First-principles data

Crystal  System  Functional  Bond length d(C-H) [Å]  Bond length d(C-Si) [Å]  Height relative to the topmost heavy atom of the surface before adsorption [Å]
bare (111)-oriented copper surface  C atom (bonded to 3 H and Si) of intact adsorbed SiMe(OMe)3, adsorption density 1.14 nm⁻²  r2SCAN+rVV10  1.09  1.84  4.0